Calculated properties

HfO8Sr6 (Fm-3m) / HSE06 hybrid DFT / electronic permittivity 3.20 / refractive index 1.79 / birefringence 0.000 / reflectance below the gap 0.080 / electronic polarisability 26.3 Å³ per formula unit
As2BaNb2O11 (R-3m) / r2SCAN meta-GGA (remark: has imaginary modes) / electronic permittivity 3.93 / refractive index 1.98 / birefringence 0.124 / reflectance below the gap 0.108 / electronic polarisability 29.3 Å³ per formula unit / highest polar longitudinal frequency 1044 cm-1
Ag2BaGeSSe3 (P1) / HSE06 hybrid DFT / electronic permittivity 6.37 / refractive index 2.52 / birefringence 0.213 / reflectance below the gap 0.187 / electronic polarisability 31.3 Å³ per formula unit
BaSrMgAs2 (Cmc21) / HSE06 hybrid DFT / electronic permittivity 7.67 / refractive index 2.77 / birefringence 0.016 / reflectance below the gap 0.220 / electronic polarisability 24.8 Å³ per formula unit